Calculated properties

r2SCAN predicts that Nb6InPt (P-4m2) (superlattice period 2 + 2) has an electronic density of states near the Fermi level (within about 0.4 eV) of 0.963 states/eV per atom. PBEsol predicts that SnPbGeSi (P-4m2) (superlattice period 2 + 2) has an enthalpy of formation of 0.22 eV atom⁻¹. r²SCAN+rVV10 gives a 2D sheet of niobium disulfide an electron work function of 6.22 eV. LDA predicts that Mn2Cu2Cd2AlIn (P4mm) (2 + 2 superlattice) (remark: doubtful: it includes the strain energy of another functional's geometry) has an enthalpy of formation of 0.14 eV atom⁻¹. r²SCAN+rVV10 gives a sheet of CrPCl (two layers, turned 180°, P over Cl) (remark: doubtful: so small a gap may close between the k-points) a calculated E_gap of 0.06 eV. PBE predicts that PtNiGe2 (Pmc2_1) has a V/N of 15.3 Å³ per atom. LDA gives a 2D sheet of indium monoselenide (two stacked monolayers, same orientation, selenium over hollow sites) a bilayer E_bind per unit area of 0.164 J/m². PET-OMat-S (machine-learned potential) predicts that L10 NiPd (superlattice period 1 + 1) has a Voigt–Reuss–Hill shear modulus of 65.74 GPa, an E_VRH of 175.3 GPa, a Poisson's ratio (Voigt–Reuss–Hill average) of 0.333, a polycrystalline longitudinal sound velocity of 5.025 km s⁻¹, an aggregate shear-wave velocity V_S of 2.513 km s⁻¹ and an elastic Debye temperature θ_D of 355.4 K. rev-vdW-DF2 predicts that MoVTe2Se2 (P3m1) has an electronic density of states near the Fermi level (within about 0.4 eV) of 0.362 states/eV per atom, an electron spin polarization in an energy window around E_F of -21.45 % and a largest on-site spin moment of 0.780 μB. PBE+D3(BJ) predicts that NbSSe (R3m) has an electronic density of states near the Fermi level (within about 0.4 eV) of 0.693 states/eV per atom. revPBE gives CdMgZn2Se4 (P3m1) a V/N of 27.3 Å³ per atom. PBEsol gives Ga2AlAs3 (P3m1) a V/N of 23.0 Å³ per atom. MS2 predicts that InGaPAs (Pm) (remark: doubtful: the gap is so narrow that the bands may be inverted) has a conduction-band effective mass of 0.04 m_0. PBE+D3(BJ) predicts that a 2D sheet of HfSTe (bilayer, 0° twist, S atop Hf) has a lattice parameter a of 3.667 Å, a mean distance to the closest neighbouring atom of 2.665 Å, a thickness excluding van der Waals radii of 9.873 Å and a distance between the centres of the two layers of 6.468 Å. MACE-MPA-0 (machine-learned potential) predicts that HfTiPdZn (P4mm) (superlattice period 3 + 3) has a V/N of 17.0 Å³ per atom. PBE gives Co2AgCuSn4 (P2/m) a V/N of 19.7 Å³ per atom.